Calculated properties

## thermal Co(tmeda)Cl2/Al(CH3)3 ALD process for Co on Co(0001), doses: 10 Pa for 2 s then 100 Pa for 10 s, with 5 s purges, tmeda: tetramethylethylenediamine
a mean-field microkinetic model on rev-vdW-DF2 (worse than guessing on published processes) results
remark: this model missed its lab check; the model has no sink for the precursor's carbon, so any that stays limits growth; saturation is unsure, as dense layers rebuild the surface; no growth of Co, with solid C favoured; that may be false, as this functional puts deposition too far uphill
net growth per cycle (GPC) of Co at 100 °C: 0.00 atoms/nm²
net growth per cycle (GPC) of Co at 200 °C: 0.00 atoms/nm²
net growth per cycle (GPC) of Co at 300 °C: 0.00 atoms/nm²
net growth per cycle (GPC) of Co at 400 °C: 0.00 atoms/nm²

## thermal ALD of CoSi2 on Si-terminated CoSi2(111) from Co(CO)3(NO), then SiH3Cl, doses: 10 Pa for 2 s then 100 Pa for 10 s, with 5 s purges
a mean-field microkinetic model on r²SCAN+rVV10//rev-vdW-DF2 (worse than guessing on published processes) results
remark: this model missed its lab check; the model has no sink for the precursor's carbon, so any that stays limits growth; saturation is unsure, as dense layers rebuild the surface; no growth of CoSi2, with solid Si3N4 favoured; that may be false, as this functional puts deposition too far uphill
net growth per cycle (GPC) of Co at 300 °C: 0.00 atoms/nm²
net growth per cycle (GPC) of Si at 300 °C: 0.00 atoms/nm²